| Compound | Symmetry | System | Method | Result |
|---|---|---|---|---|
| YMg2ZnN3 | P63/mmc | temperature: 300, mass of: Mg, mass: 65.4 | Boltzmann equation in r²SCAN, with Mg's mass set to 65.4 | relative coherence contribution to the lattice thermal conductivity at 300 K (BTE, r2SCAN, one element's mass changed) 2 %; relative weight of four-phonon processes in the scattering of heat-conducting phonons at 300 K after changing the mass of one atomic species (r2SCAN Boltzmann transport) 4 %; κ-weighted median phonon MFP at 300 K with mass substitution on one element (Boltzmann transport, r2SCAN meta-GGA) 33.3 nm |
| beta-PtO2 | Pnnm | temperature: 300, mass of: O, mass: 32.0 | Boltzmann equation in r²SCAN, with O's mass set to 32 | relative coherence contribution to the lattice thermal conductivity at 300 K (BTE, r2SCAN, one element's mass changed) 0.0 %; relative weight of four-phonon processes in the scattering of heat-conducting phonons at 300 K after changing the mass of one atomic species (r2SCAN Boltzmann transport) 3 %; κ-weighted median phonon MFP at 300 K with mass substitution on one element (Boltzmann transport, r2SCAN meta-GGA) 89.8 nm |
| rhombohedral LaGaO3 | R-3c | temperature: 300, grain: 20, mass of: Ga, mass: 27.0 | Boltzmann equation in r²SCAN, with Ga's mass set to 27 | relative coherence contribution to the lattice thermal conductivity at 300 K (BTE, r2SCAN, one element's mass changed) 15 %; relative weight of four-phonon processes in the scattering of heat-conducting phonons at 300 K after changing the mass of one atomic species (r2SCAN Boltzmann transport) 16 %; κ-weighted median phonon MFP at 300 K with mass substitution on one element (Boltzmann transport, r2SCAN meta-GGA) 2.3 nm; average lattice thermal conductivity at 300 K for a grain size of 20 nm (BTE, r2SCAN, atomic mass of one element modified) 3.54 W/(m·K) |
| Ba2Ca2Sb2Te | P212121 | temperature: 300, mass of: Ba, mass: 173.0 | Boltzmann equation in r²SCAN+rVV10, with Ba's mass set to 173 | relative coherence contribution to the lattice thermal conductivity at 300 K (BTE, r2SCAN, one element's mass changed) 28 %; relative weight of four-phonon processes in the scattering of heat-conducting phonons at 300 K after changing the mass of one atomic species (r2SCAN Boltzmann transport) 13 %; κ-weighted median phonon MFP at 300 K with mass substitution on one element (Boltzmann transport, r2SCAN meta-GGA) 7.8 nm; κph,a (300 K, r2SCAN BTE, modified mass for one atomic species) 0.61 W/(m·K); b-axis lattice thermal conductivity at 300 K (BTE, r2SCAN) with the atomic mass of one element changed 0.59 W/(m·K); c-axis lattice thermal conductivity at 300 K from the Boltzmann transport equation in r2SCAN with the atomic mass of one element altered 0.66 W/(m·K) |
| spinel ZnRh2O4 | - | temperature: 300, mass of: Zn, mass: 24.3 | Boltzmann equation in r²SCAN, with Zn's mass set to 24.3 | relative coherence contribution to the lattice thermal conductivity at 300 K (BTE, r2SCAN, one element's mass changed) 1 %; relative weight of four-phonon processes in the scattering of heat-conducting phonons at 300 K after changing the mass of one atomic species (r2SCAN Boltzmann transport) 4 %; κ-weighted median phonon MFP at 300 K with mass substitution on one element (Boltzmann transport, r2SCAN meta-GGA) 216.8 nm |
| Lu2Sn2O7 | Fd-3m | temperature: 300, mass of: Lu, mass: 45.0 | Boltzmann equation in r²SCAN, with Lu's mass set to 45 | relative coherence contribution to the lattice thermal conductivity at 300 K (BTE, r2SCAN, one element's mass changed) 18 %; relative weight of four-phonon processes in the scattering of heat-conducting phonons at 300 K after changing the mass of one atomic species (r2SCAN Boltzmann transport) 10 %; κ-weighted median phonon MFP at 300 K with mass substitution on one element (Boltzmann transport, r2SCAN meta-GGA) 53.6 nm |
| Zn2GaSbN4 | Pc | temperature: 300, mass of: Sb, mass: 72.6 | Boltzmann equation in r²SCAN, with Sb's mass set to 72.6 | relative coherence contribution to the lattice thermal conductivity at 300 K (BTE, r2SCAN, one element's mass changed) 0.0 %; relative weight of four-phonon processes in the scattering of heat-conducting phonons at 300 K after changing the mass of one atomic species (r2SCAN Boltzmann transport) 5 %; κ-weighted median phonon MFP at 300 K with mass substitution on one element (Boltzmann transport, r2SCAN meta-GGA) 420.6 nm |
| Cs2LiPS4 | C2/c | temperature: 300, mass of: P, mass: 181.0 | Boltzmann equation in r²SCAN, with P's mass set to 181 | relative coherence contribution to the lattice thermal conductivity at 300 K (BTE, r2SCAN, one element's mass changed) 19 %; relative weight of four-phonon processes in the scattering of heat-conducting phonons at 300 K after changing the mass of one atomic species (r2SCAN Boltzmann transport) 18 %; κ-weighted median phonon MFP at 300 K with mass substitution on one element (Boltzmann transport, r2SCAN meta-GGA) 8.0 nm |